Simulation summary

Crystal	Space group	Method	Result
Mo-Cu compound Mo$_{3}$Cu	#223	MACE-MPA-0 (machine-learned potential)	Voigt–Reuss–Hill shear modulus 97.27 GPa; modulus of elasticity (Hill average) 262.4 GPa; c$_{11}$ 467.4 GPa; c$_{12}$ 200.8 GPa; c$_{44}$ 78.59 GPa; highest Γ-point phonon frequency of the simulation cell 200.9 cm-1
ScCuS$_{2}$ (scandium copper sulfide)	#156	MACE-MPA-0 (machine-learned potential)	Voigt–Reuss–Hill shear modulus 36.33 GPa; modulus of elasticity (Hill average) 95.38 GPa; c$_{11}$ 142.4 GPa; c$_{12}$ 61.72 GPa; c$_{13}$ 52.02 GPa; c$_{33}$ 147.0 GPa
ordered In$_{0.25}$Ga$_{0.75}$Te$_{0.25}$Se$_{0.75}$	#8	MACE-MPA-0+D3(BJ) (machine-learned potential)	Voigt–Reuss–Hill shear modulus 18.63 GPa; modulus of elasticity (Hill average) 46.80 GPa; Poisson's ratio (Hill) 0.256
Ge4Si9C	Cm	PET-OMat-S (machine-learned potential)	Voigt–Reuss–Hill shear modulus 57.45 GPa; modulus of elasticity (Hill average) 140.3 GPa; Poisson's ratio (Hill) 0.221; hardness (Vickers, empirical estimate) 8.675 GPa; longitudinal wave velocity of the polycrystalline aggregate 6.872 km/s; polycrystalline shear wave velocity 4.114 km/s
Y-Pd-Al compound Y$_{5}$PdAl$_{4}$	#123	PET-MAD-S 1.6 (machine-learned potential)	Voigt–Reuss–Hill shear modulus 33.96 GPa; modulus of elasticity (Hill average) 86.70 GPa; c$_{11}$ 94.81 GPa; c$_{12}$ 49.28 GPa; c$_{13}$ 52.35 GPa; c$_{33}$ 84.36 GPa
ordered MgS$_{0.2}$Se$_{0.8}$	#71	PET-OMat-S (machine-learned potential)	Voigt–Reuss–Hill shear modulus 42.14 GPa; modulus of elasticity (Hill average) 103.5 GPa; Poisson's ratio (Hill) 0.228; longitudinal wave velocity of the polycrystalline aggregate 5.575 km/s; polycrystalline shear wave velocity 3.311 km/s; Debye characteristic temperature from elastic data 400.3 K
CeY$_{3}$Rh$_{4}$P$_{4}$ (cerium yttrium rhodium phosphide)	#5	PET-OMat-S (machine-learned potential)	Voigt–Reuss–Hill shear modulus 35.47 GPa; modulus of elasticity (Hill average) 97.92 GPa; highest Γ-point phonon frequency of the simulation cell 372.6 cm-1; ΔH$_{mix}$ relative to YRhP (I41md) and CeRhP (I41md) 3.189 meV/atom; Poisson's ratio (Hill) 0.380; longitudinal wave velocity of the polycrystalline aggregate 5.154 km/s
AlBGaP$_{3}$	#1	PET-OMat-S (machine-learned potential)	Voigt–Reuss–Hill shear modulus 63.51 GPa; modulus of elasticity (Hill average) 156.8 GPa; Poisson's ratio (Hill) 0.234; longitudinal wave velocity of the polycrystalline aggregate 7.588 km/s; polycrystalline shear wave velocity 4.471 km/s; Debye characteristic temperature from elastic data 568.6 K
RuPt2Ni2Al5	P4mm	PET-OMat-S (machine-learned potential)	Voigt–Reuss–Hill shear modulus 63.64 GPa; modulus of elasticity (Hill average) 170.2 GPa; c$_{11}$ 211.7 GPa; c$_{12}$ 145.6 GPa; c$_{13}$ 155.0 GPa; c$_{33}$ 236.2 GPa
CsK$_{2}$Br$_{3}$ (cesium potassium bromide)	#139	PBEsol	Voigt–Reuss–Hill shear modulus 6.72 GPa; modulus of elasticity (Hill average) 17.35 GPa; c$_{11}$ 22.23 GPa; c$_{12}$ 14.76 GPa; c$_{13}$ 4.43 GPa; c$_{33}$ 32.71 GPa
HgSe$_{2}$TeZn$_{2}$	#156	MACE-MPA-0 (machine-learned potential)	Voigt–Reuss–Hill shear modulus 17.95 GPa; modulus of elasticity (Hill average) 47.58 GPa; c$_{11}$ 73.06 GPa; c$_{12}$ 32.14 GPa; c$_{13}$ 28.33 GPa; c$_{33}$ 85.08 GPa
Sn3GeSSe7	Cm	PET-MAD-S 1.6+D3(BJ) (machine-learned potential)	Voigt–Reuss–Hill shear modulus 18.30 GPa; modulus of elasticity (Hill average) 47.27 GPa; Poisson's ratio (Hill) 0.292
Mo3Co3Al2	R32	EAM (force field)	Voigt–Reuss–Hill shear modulus 50.20 GPa; modulus of elasticity (Hill average) 134.4 GPa; c$_{11}$ 218.3 GPa; c$_{12}$ 110.6 GPa; c$_{13}$ 106.3 GPa; c$_{33}$ 177.9 GPa
BaSrMn2F12	R-3m	SevenNet-l3i5 (machine-learned potential)	Voigt–Reuss–Hill shear modulus 16.13 GPa; modulus of elasticity (Hill average) 43.81 GPa; c$_{11}$ 67.77 GPa; c$_{12}$ 46.09 GPa; c$_{13}$ 33.04 GPa; c$_{33}$ 107.6 GPa
Sr$_{3}$Au$_{2}$Ge$_{2}$ (strontium gold germanide)	#12	PET-OMAD-S (machine-learned potential)	Voigt–Reuss–Hill shear modulus 20.19 GPa; modulus of elasticity (Hill average) 52.54 GPa; Poisson's ratio (Hill) 0.301; longitudinal wave velocity of the polycrystalline aggregate 3.175 km/s; polycrystalline shear wave velocity 1.694 km/s; Debye characteristic temperature from elastic data 187.7 K
CaN$_{4}$Si$_{2}$Zn	#82	N12	Voigt–Reuss–Hill shear modulus 79.76 GPa; modulus of elasticity (Hill average) 206.3 GPa; c$_{11}$ 327.1 GPa; c$_{12}$ 98.54 GPa; c$_{13}$ 145.3 GPa; c$_{33}$ 157.3 GPa
IrAl$_{6}$Si$_{2}$ (iridium aluminum silicide)	#189	PET-OMat-S (machine-learned potential)	Voigt–Reuss–Hill shear modulus 25.73 GPa; modulus of elasticity (Hill average) 70.84 GPa; c$_{11}$ 149.1 GPa; c$_{12}$ 96.17 GPa; c$_{13}$ 64.57 GPa; c$_{33}$ 124.5 GPa
FePt5	P-62m	MEAM (force field)	Voigt–Reuss–Hill shear modulus 76.22 GPa; modulus of elasticity (Hill average) 209.1 GPa; c$_{11}$ 386.6 GPa; c$_{12}$ 227.3 GPa; c$_{13}$ 204.7 GPa; c$_{33}$ 393.7 GPa
Zr3NbC2N2	P-6m2	PET-OMat-S (machine-learned potential)	Voigt–Reuss–Hill shear modulus 136.7 GPa; modulus of elasticity (Hill average) 343.1 GPa; c$_{11}$ 431.2 GPa; c$_{12}$ 133.8 GPa; c$_{13}$ 125.1 GPa; c$_{33}$ 470.4 GPa
H$_{2}$Ra$_{2}$S	#139	vdW-DF2	Voigt–Reuss–Hill shear modulus 11.54 GPa; modulus of elasticity (Hill average) 30.97 GPa; c$_{11}$ 70.59 GPa; c$_{12}$ 9.44 GPa; c$_{13}$ 16.62 GPa; c$_{33}$ 67.21 GPa
Cs$_{4}$HgP$_{2}$ (cesium mercury phosphide)	#166	SevenNet-l3i5 (machine-learned potential)	Voigt–Reuss–Hill shear modulus 3.91 GPa; modulus of elasticity (Hill average) 10.28 GPa; c$_{11}$ 14.37 GPa; c$_{12}$ 7.35 GPa; c$_{13}$ 5.90 GPa; c$_{33}$ 16.83 GPa
Sc$_{6}$CuSe$_{2}$ (scandium copper selenide)	#189	MACE-MPA-0 (machine-learned potential)	Voigt–Reuss–Hill shear modulus 37.91 GPa; modulus of elasticity (Hill average) 97.23 GPa; c$_{11}$ 119.3 GPa; c$_{12}$ 58.07 GPa; c$_{13}$ 53.38 GPa; c$_{33}$ 103.9 GPa
MnGa3	P42/mnm	MACE-MPA-0 (machine-learned potential)	Voigt–Reuss–Hill shear modulus 44.09 GPa; modulus of elasticity (Hill average) 112.8 GPa; c$_{11}$ 125.2 GPa; c$_{12}$ 52.37 GPa; c$_{13}$ 70.53 GPa; c$_{33}$ 131.1 GPa
Hf$_{2}$FePtSb$_{2}$ (hafnium iron platinum antimonide)	#122	r2SCAN	Voigt–Reuss–Hill shear modulus 75.77 GPa; modulus of elasticity (Hill average) 195.0 GPa; c$_{11}$ 253.9 GPa; c$_{12}$ 105.6 GPa; c$_{13}$ 98.23 GPa; c$_{33}$ 260.6 GPa
Y-Rh-Zn-Au compound Y$_{3}$Rh$_{2}$ZnAu$_{2}$	#40	PET-OMAD-S (machine-learned potential)	Voigt–Reuss–Hill shear modulus 36.09 GPa; modulus of elasticity (Hill average) 96.86 GPa; highest Γ-point phonon frequency of the simulation cell 206.1 cm-1; ΔH$_{mix}$ relative to Y$_{3}$Rh$_{2}$Au$_{3}$ (P$\bar{6}$2m) and Y$_{3}$Rh$_{2}$Zn$_{3}$ (P$\bar{6}$2m) -15.33 meV/atom; Poisson's ratio (Hill) 0.342; longitudinal wave velocity of the polycrystalline aggregate 3.935 km/s
La$_{4}$Zn$_{2}$O (lanthanum zinc oxide)	#139	MACE-MPA-0 (machine-learned potential)	Voigt–Reuss–Hill shear modulus 23.48 GPa; modulus of elasticity (Hill average) 61.98 GPa; c$_{11}$ 98.01 GPa; c$_{12}$ 33.74 GPa; c$_{13}$ 43.07 GPa; c$_{33}$ 80.69 GPa
Co-Pd-Ni compound CoPd$_{3}$Ni$_{4}$	#139	SevenNet-l3i5 (machine-learned potential)	Voigt–Reuss–Hill shear modulus 64.61 GPa; modulus of elasticity (Hill average) 174.5 GPa; c$_{11}$ 254.6 GPa; c$_{12}$ 153.8 GPa; c$_{13}$ 173.4 GPa; c$_{33}$ 234.8 GPa
InGaSe$_{3}$ (indium gallium selenide)	#9	PET-OMat-S (machine-learned potential)	Voigt–Reuss–Hill shear modulus 14.38 GPa; modulus of elasticity (Hill average) 35.55 GPa; Poisson's ratio (Hill) 0.236; longitudinal wave velocity of the polycrystalline aggregate 2.918 km/s; polycrystalline shear wave velocity 1.716 km/s; Debye characteristic temperature from elastic data 185.0 K
BaCoSi$_{2}$ (barium cobalt silicide)	#59	SevenNet-0 (machine-learned potential)	Voigt–Reuss–Hill shear modulus 21.78 GPa; modulus of elasticity (Hill average) 58.72 GPa; Poisson's ratio (Hill) 0.348; longitudinal wave velocity of the polycrystalline aggregate 4.255 km/s; polycrystalline shear wave velocity 2.054 km/s; Debye characteristic temperature from elastic data 252.0 K
Ba-Sr-Pd compound BaSr$_{3}$Pd	#36	PBEsol	Voigt–Reuss–Hill shear modulus 8.73 GPa; modulus of elasticity (Hill average) 21.89 GPa; Poisson's ratio (Hill) 0.254; longitudinal wave velocity of the polycrystalline aggregate 2.669 km/s; polycrystalline shear wave velocity 1.532 km/s; Debye characteristic temperature from elastic data 142.2 K
CuIrS2	P2/m	MACE-MPA-0 (machine-learned potential)	Voigt–Reuss–Hill shear modulus 42.10 GPa; modulus of elasticity (Hill average) 111.6 GPa; Poisson's ratio (Hill) 0.326; longitudinal wave velocity of the polycrystalline aggregate 4.589 km/s; polycrystalline shear wave velocity 2.331 km/s; Debye characteristic temperature from elastic data 301.7 K
Ni-Cu-Ag compound Ni$_{4}$CuAg$_{2}$	#63	MACE-MPA-0 (machine-learned potential)	Voigt–Reuss–Hill shear modulus 57.68 GPa; modulus of elasticity (Hill average) 152.2 GPa; highest Γ-point phonon frequency of the simulation cell 241.2 cm-1; ΔH$_{mix}$ relative to Ni$_{4}$Cu$_{3}$ (I4/mmm) and Ni$_{4}$Ag$_{3}$ (I4/mmm) 33.49 meV/atom; Poisson's ratio (Hill) 0.319; longitudinal wave velocity of the polycrystalline aggregate 4.832 km/s